According to r2SCAN, an O atom (bonded to 2 In and 2 Ga; to 2 Ga and 1 Zn without the defect; 1.70 Å from the defect) at an O vacancy holding one H (charge -1; as H on metal; the missing O was bonded to 2 Ga and 1 Zn; nearest metals In at 2.0 Å, In at 2.1 Å, In at 2.4 Å, Ga at 2.8 Å and Ga at 3.5 Å) in am-InGaZnO4 (remark: not checked against measurements; a learned potential made the glass; it may ionize in a larger cell; metals trap two of the electrons, and in HSE06 such forms are almost never as stable as charge +1; without the cell's charged background, about 0.2 eV higher per unit of positive charge; with the core hole its sign may differ) has an initial-state ΔBE(O 1s) vs. the O mean in the defect-free film of 0.13 eV and an O 1s binding energy shift in the initial-state approximation, relative to the same atom without the defect of 0.11 eV.
According to r2SCAN, an O atom (bonded to 1 In, 1 Ga and 1 Zn; 2.84 Å from the defect) at an O vacancy holding one H (charge +1; as H on metal; the missing O was bonded to 2 Ga and 1 Zn; nearest metals Ga at 1.9 Å, Zn at 1.9 Å, Ga at 2.4 Å, Ga at 3.7 Å and Zn at 3.9 Å) in amorphous In-Ga-Zn oxide (In:Ga:Zn = 1:3:2) (remark: not checked against measurements; a learned potential made the glass; without the cell's charged background, about 0.2 eV higher per unit of positive charge; with the core hole its sign may differ) has an initial-state ΔBE(O 1s) vs. the O mean in the defect-free film of -0.13 eV and an O 1s binding energy shift in the initial-state approximation, relative to the same atom without the defect of 0.10 eV.
At the r2SCAN level, an O atom (bonded to 3 Ga; 1.59 Å from the defect) at an O vacancy (charge +2; the missing O was bonded to 3 Ga; nearest metals Ga at 2.0 Å, Ga at 2.1 Å, Ga at 2.5 Å, In at 3.0 Å and Ga at 3.3 Å) in amorphous In-Ga oxide (In:Ga = 1:5) (remark: not checked against measurements; a learned potential made the glass; without the cell's charged background, about 0.2 eV higher per unit of positive charge; with the core hole its sign may differ) shows an initial-state ΔBE(O 1s) vs. the O mean in the defect-free film of 0.52 eV and an O 1s binding energy shift in the initial-state approximation, relative to the same atom without the defect of 0.68 eV.
At the r2SCAN level, an O atom (bonded to 2 Ga; to 3 Ga without the defect; 2.11 Å from the defect) at an O vacancy (charge +2; the missing O was bonded to 3 Ga; nearest metals Ga at 1.9 Å, Ga at 2.0 Å, Ga at 2.1 Å, Ga at 2.7 Å and Ga at 2.9 Å) in amorphous Ga2O3 (remark: not checked against measurements; a learned potential made the glass; without the cell's charged background, about 0.2 eV higher per unit of positive charge; with the core hole its sign may differ) shows an initial-state ΔBE(O 1s) vs. the O mean in the defect-free film of -0.02 eV and an O 1s binding energy shift in the initial-state approximation, relative to the same atom without the defect of 0.21 eV.
According to r2SCAN, an O atom (bonded to 2 In and 1 Zn; to 3 In and 1 Zn without the defect; 2.73 Å from the defect) at an O vacancy holding one H (charge -1; as H on metal; the missing O was bonded to 3 In; nearest metals In at 1.5 Å, In at 2.2 Å, Ga at 2.5 Å, In at 2.7 Å and In at 3.5 Å) in a-In–Ga–Zn–O with cation ratio In:Ga:Zn = 3:1:2 (remark: not checked against measurements; a learned potential made the glass; it may ionize in a larger cell; metals trap two of the electrons, and in HSE06 such forms are almost never as stable as charge +1; includes a lasting rearrangement of the glass; without the cell's charged background, about 0.2 eV higher per unit of positive charge; with the core hole its sign may differ) has an initial-state ΔBE(O 1s) vs. the O mean in the defect-free film of -0.29 eV and an O 1s binding energy shift in the initial-state approximation, relative to the same atom without the defect of -0.02 eV.
According to r2SCAN, an O atom (bonded to 3 In and 1 Ga; to 2 In, 1 Ga and 1 Zn without the defect; 2.79 Å from the defect) at an O vacancy holding two H (charge 0; as two H on metals; the missing O was bonded to 1 In, 1 Ga and 1 Zn; nearest metals Zn at 1.5 Å, Ga at 2.0 Å, In at 2.2 Å, Ga at 2.8 Å and Zn at 3.7 Å) in a-In–Ga–Zn–O with cation ratio In:Ga:Zn = 2:1:1 (remark: not checked against measurements; a learned potential made the glass; with the core hole its sign may differ) has an initial-state ΔBE(O 1s) vs. the O mean in the defect-free film of -0.01 eV and an O 1s binding energy shift in the initial-state approximation, relative to the same atom without the defect of -0.30 eV.
According to r2SCAN, an O atom (bonded to 2 Ga and 1 Zn; 2.92 Å from the defect) at interstitial H (charge +1; as a hydroxyl; nearest metals Ga at 2.4 Å, Zn at 2.4 Å, Ga at 2.6 Å, In at 2.9 Å and Ga at 3.1 Å) in amorphous In-Ga-Zn oxide (In:Ga:Zn = 1:3:6) (remark: not checked against measurements; a learned potential made the glass; without the cell's charged background, about 0.2 eV higher per unit of positive charge; with the core hole its sign may differ) has an initial-state ΔBE(O 1s) vs. the O mean in the defect-free film of 0.03 eV and an O 1s binding energy shift in the initial-state approximation, relative to the same atom without the defect of 0.05 eV.
At the r2SCAN level, an O atom (bonded to 2 In and 2 Zn; 3.92 Å from the defect) at an O vacancy (charge +2; the missing O was bonded to 1 In and 2 Zn; nearest metals Zn at 2.2 Å, Zn at 2.3 Å, In at 2.4 Å, Zn at 3.1 Å and In at 3.1 Å) in amorphous In-Ga-Zn oxide (In:Ga:Zn = 2:1:3) (remark: not checked against measurements; a learned potential made the glass; without the cell's charged background, about 0.2 eV higher per unit of positive charge; with the core hole its sign may differ) shows an initial-state ΔBE(O 1s) vs. the O mean in the defect-free film of 0.05 eV and an O 1s binding energy shift in the initial-state approximation, relative to the same atom without the defect of -0.54 eV.
At the r2SCAN level, an O atom (bonded to 2 In and 1 Ga; 3.03 Å from the defect) at an O vacancy (charge 0; the missing O was bonded to 2 In and 1 Ga; nearest metals In at 1.7 Å, In at 1.7 Å, Ga at 2.6 Å, Ga at 3.1 Å and Ga at 3.3 Å) in amorphous In-Ga oxide (In:Ga = 2:1) (remark: not checked against measurements; a learned potential made the glass; it may ionize in a larger cell; with the core hole its sign may differ) shows an initial-state ΔBE(O 1s) vs. the O mean in the defect-free film of -0.39 eV and an O 1s binding energy shift in the initial-state approximation, relative to the same atom without the defect of -0.03 eV.
According to r2SCAN, an O atom (bonded to 2 In and 1 Ga; 3.19 Å from the defect) at an O vacancy holding two H (charge +2; as one H on metal and a hydroxyl; the missing O was bonded to 3 In and 1 Ga; nearest metals In at 2.2 Å, In at 2.2 Å, In at 2.3 Å, Ga at 2.4 Å and In at 3.1 Å) in a-In–Ga–Zn–O with cation ratio In:Ga:Zn = 4:1:1 (remark: not checked against measurements; a learned potential made the glass; without the cell's charged background, about 0.2 eV higher per unit of positive charge; with the core hole its sign may differ) has an initial-state ΔBE(O 1s) vs. the O mean in the defect-free film of 0.00 eV and an O 1s binding energy shift in the initial-state approximation, relative to the same atom without the defect of 0.18 eV.
According to PBEsol on HSE06 geometries, the model's only O atom bonded to two Hf, one Ga and one Zn in the amorphous HfO2 in a stack of amorphous HfO2 on amorphous InGaZnO4 (remark: atoms' shifts narrowly missed their lab check; one small model of the interface; the band offset between the layers probably has the wrong sign) has an initial-state O 1s core-level shift relative to the mean line inside amorphous InGaZnO4 of -0.38 eV.
At the r2SCAN level, an O atom (bonded to 3 In; 3.05 Å from the defect) at an O vacancy holding two H (charge +2; as one H on metal and a hydroxyl; the missing O was bonded to 1 In and 2 Ga; nearest metals Ga at 1.8 Å, Ga at 1.9 Å, In at 2.4 Å, Ga at 3.4 Å and In at 3.8 Å) in amorphous In-Ga oxide (In:Ga = 1:1) (remark: not checked against measurements; a learned potential made the glass; without the cell's charged background, about 0.2 eV higher per unit of positive charge; with the core hole its sign may differ) shows an initial-state ΔBE(O 1s) vs. the O mean in the defect-free film of -0.43 eV and an O 1s binding energy shift in the initial-state approximation, relative to the same atom without the defect of -0.06 eV.
According to r2SCAN, an O atom (bonded to 2 In and 1 Zn; 2.61 Å from the defect) at interstitial H (charge -1; as H on metal; nearest metals In at 1.9 Å, In at 1.9 Å, Zn at 2.8 Å, Zn at 2.9 Å and In at 3.1 Å) in amorphous In-Zn mixed oxide with a molar In-to-Zn ratio of 5:1 (remark: not checked against measurements; a learned potential made the glass; usually not the lowest form at this charge; includes a lasting rearrangement of the glass; without the cell's charged background, about 0.2 eV higher per unit of positive charge; with the core hole its sign may differ) has an initial-state ΔBE(O 1s) vs. the O mean in the defect-free film of -0.51 eV and an O 1s binding energy shift in the initial-state approximation, relative to the same atom without the defect of -0.43 eV.
At the r2SCAN level, an O atom (bonded to 2 In and 2 Zn; 3.11 Å from the defect) at interstitial H (charge +1; as a hydroxyl; nearest metals Zn at 2.5 Å, Zn at 2.6 Å, In at 2.8 Å, Zn at 2.8 Å and Zn at 2.9 Å) in a-In–Ga–Zn–O with cation ratio In:Ga:Zn = 1:1:2 (remark: not checked against measurements; a learned potential made the glass; without the cell's charged background, about 0.2 eV higher per unit of positive charge; with the core hole its sign may differ) shows an initial-state ΔBE(O 1s) vs. the O mean in the defect-free film of 0.29 eV and an O 1s binding energy shift in the initial-state approximation, relative to the same atom without the defect of 0.17 eV.
At the r2SCAN level, an O atom (bonded to 1 Ga and 2 Zn; 2.96 Å from the defect) at an O vacancy holding one H (charge +1; as H on metal; the missing O was bonded to 2 Ga and 2 Zn; nearest metals Zn at 1.8 Å, Zn at 2.0 Å, Ga at 2.5 Å, Zn at 3.0 Å and Ga at 3.0 Å) in amorphous Ga-Zn mixed oxide with a molar Ga-to-Zn ratio of 1:1 (remark: not checked against measurements; a learned potential made the glass; without the cell's charged background, about 0.2 eV higher per unit of positive charge; with the core hole its sign may differ) shows an initial-state ΔBE(O 1s) vs. the O mean in the defect-free film of -0.44 eV and an O 1s binding energy shift in the initial-state approximation, relative to the same atom without the defect of -0.16 eV.
According to r2SCAN, an O atom (bonded to 1 In, 1 Ga and 2 Zn; 3.79 Å from the defect) at interstitial H (charge +1; as a hydroxyl; nearest metals Ga at 2.5 Å, In at 2.5 Å, In at 2.6 Å, Ga at 2.7 Å and In at 2.8 Å) in amorphous In-Ga-Zn oxide (In:Ga:Zn = 4:2:3) (remark: not checked against measurements; a learned potential made the glass; without the cell's charged background, about 0.2 eV higher per unit of positive charge; with the core hole its sign may differ) has an initial-state ΔBE(O 1s) vs. the O mean in the defect-free film of 0.36 eV and an O 1s binding energy shift in the initial-state approximation, relative to the same atom without the defect of 0.06 eV.